First-principles data

With r2SCAN meta-GGA, we obtain for a neutral Ge vacancy defect in Cu2GeSe3 (copper germanium selenide) (P31m, No. 157) (36-atom cell) a density of states within about 0.4 eV of the Fermi level of 0.415 states/eV per atom.
With MACE-MPA-0 (machine-learned potential), we obtain for BaMgInGa3 (P3m1) an energy of formation of -0.32 eV/atom.
With DFT-LDA, we obtain for Mo2Ir3Pt3 (Pm, No. 6) a volume of 14.3 Å³/atom.
Calculations on the (001) surface of HfIn2 (I41/amd) (13.4 Å film) with WC yield a density of states within about 0.2 eV of the Fermi level of 0.424 states/eV per atom.